B2 ScRu (Pm-3m), -1.5% biaxial strain in the (001) plane
functional: GGA-PBE
minimum optical phonon frequency ω_min at the Γ point (imaginary modes negative): 215.2 cm⁻¹

ZrGeTe (P4/nmm, #129)
functional: PET-OMat-S+D3(BJ) (machine-learned potential)
minimum optical phonon frequency ω_min at the Γ point (imaginary modes negative): 101.2 cm⁻¹

WMoS4, sheet, +0.8% uniaxial strain along a shortest lattice vector
functional: PET-OMat-S+D3(BJ) (machine-learned potential)
minimum optical phonon frequency ω_min at the Γ point (imaginary modes negative): 145.6 cm⁻¹

GaAlN2 (R-3m)
functional: rev-vdW-DF2
minimum optical phonon frequency ω_min at the Γ point (imaginary modes negative): 175.2 cm⁻¹

iron diboride (Pnma, #62), -2% (010) biaxial strain
functional: GGA-PBEsol
minimum optical phonon frequency ω_min at the Γ point (imaginary modes negative): 258.1 cm⁻¹

ordered In0.75Ga0.25N (P3m1, #156)
functional: SevenNet-0 (machine-learned potential)
minimum optical phonon frequency ω_min at the Γ point (imaginary modes negative): 60.05 cm⁻¹

anti-CdCl2-type cesium oxide (R-3m, #166), -2.25% (0001) biaxial strain
functional: PET-MAD-S 1.6 (machine-learned potential)
remark: doubtful: it relaxed to a cell whose proportions differ from the given one's by over 8%
minimum optical phonon frequency ω_min at the Γ point (imaginary modes negative): 51.68 cm⁻¹

yttrium orthoaluminate (R-3c, #167), under uniaxial strain of -3.6% in the [0001] direction
functional: PET-OMat-S (machine-learned potential)
minimum optical phonon frequency ω_min at the Γ point (imaginary modes negative): 89.59 cm⁻¹

Na2LiBiO4 (P-6m2, #187)
functional: SevenNet-l3i5 (machine-learned potential)
minimum optical phonon frequency ω_min at the Γ point (imaginary modes negative): 69.42 cm⁻¹

Sn2LaNbO6 (C2/m, #12)
functional: MACE-MPA-0 (machine-learned potential)
minimum optical phonon frequency ω_min at the Γ point (imaginary modes negative): -84.80 cm⁻¹

Lu2GaInO6 (P-6m2, #187)
functional: MACE-MPA-0+D3(BJ) (machine-learned potential)
minimum optical phonon frequency ω_min at the Γ point (imaginary modes negative): -54.10 cm⁻¹

BaPbNb2O6 (P4/mmm, #123)
functional: MACE-MPA-0 (machine-learned potential)
minimum optical phonon frequency ω_min at the Γ point (imaginary modes negative): 11.65 cm⁻¹

silver indium tungstate (P2, #3)
functional: PET-OMAD-S+D3(BJ) (machine-learned potential)
minimum optical phonon frequency ω_min at the Γ point (imaginary modes negative): 74.87 cm⁻¹

aluminum tantalate (Cmmm, #65), +2% (100) biaxial strain, out-of-plane dimension fixed
functional: GGA-PBE
minimum optical phonon frequency ω_min at the Γ point (imaginary modes negative): -44.45 cm⁻¹
average electronic part of the relative permittivity: 4.673
polarization-averaged long-wavelength refractive index: 2.162

MoReS4, sheet, -0.5% uniaxial strain along a shortest lattice vector
functional: GGA-PBEsol
minimum optical phonon frequency ω_min at the Γ point (imaginary modes negative): 118.2 cm⁻¹

Al4PAs2Sb (Pmm2, #25)
functional: GFN1-xTB (tight binding)
minimum optical phonon frequency ω_min at the Γ point (imaginary modes negative): -29.86 cm⁻¹

TiMoN2 (P-6m2, #187)
functional: PET-OMat-S (machine-learned potential)
minimum optical phonon frequency ω_min at the Γ point (imaginary modes negative): 205.5 cm⁻¹

K2Ca2AsP (P4mm, #99)
functional: LDA
minimum optical phonon frequency ω_min at the Γ point (imaginary modes negative): 48.59 cm⁻¹

ordered MoS0.5Se1.5, atomically thin sheet
functional: rev-vdW-DF2
minimum optical phonon frequency ω_min at the Γ point (imaginary modes negative): 115.0 cm⁻¹

ordered Si0.5Ge0.5 (Amm2, #38)
functional: LDA
minimum optical phonon frequency ω_min at the Γ point (imaginary modes negative): 75.51 cm⁻¹

NbSiC2 (P3m1, #156)
functional: PET-MAD-S 1.6 (machine-learned potential)
minimum optical phonon frequency ω_min at the Γ point (imaginary modes negative): 107.3 cm⁻¹

YTaReZn (F-43m, #216)
functional: MACE-MPA-0 (machine-learned potential)
minimum optical phonon frequency ω_min at the Γ point (imaginary modes negative): 99.39 cm⁻¹

NaTe2O6 (Fd-3m)
functional: MACE-MPA-0 (machine-learned potential)
minimum optical phonon frequency ω_min at the Γ point (imaginary modes negative): -48.10 cm⁻¹

Li4CaCdSn2 (R-3m, #166)
functional: GGA-PBEsol
minimum optical phonon frequency ω_min at the Γ point (imaginary modes negative): 42.12 cm⁻¹

GeBi2Se2Te2 (Imm2)
functional: PET-OMAD-S (machine-learned potential)
minimum optical phonon frequency ω_min at the Γ point (imaginary modes negative): -92.28 cm⁻¹

orthorhombic sodium hydroxide
functional: LDA
minimum optical phonon frequency ω_min at the Γ point (imaginary modes negative): -509.8 cm⁻¹

ScInGa2S6 (P-3m1, #164)
functional: GGA-PBE
minimum optical phonon frequency ω_min at the Γ point (imaginary modes negative): -84.14 cm⁻¹

Sr2GaNbN4 (P4mm, #99)
functional: PET-OMat-S (machine-learned potential)
minimum optical phonon frequency ω_min at the Γ point (imaginary modes negative): -53.03 cm⁻¹

aluminum antimonide (R-3m, #166), at p = 4 GPa
functional: r²SCAN
minimum optical phonon frequency ω_min at the Γ point (imaginary modes negative): 68.80 cm⁻¹

Ru2NiCu (R-3m)
functional: PET-OMat-S (machine-learned potential)
minimum optical phonon frequency ω_min at the Γ point (imaginary modes negative): 84.74 cm⁻¹

ReLi2Cl6 (R-3, #148)
functional: r2SCAN+rVV10
remark: not the ground state
minimum optical phonon frequency ω_min at the Γ point (imaginary modes negative): 91.82 cm⁻¹

TiSnSSe3, atomically thin sheet
functional: LDA
minimum optical phonon frequency ω_min at the Γ point (imaginary modes negative): 57.70 cm⁻¹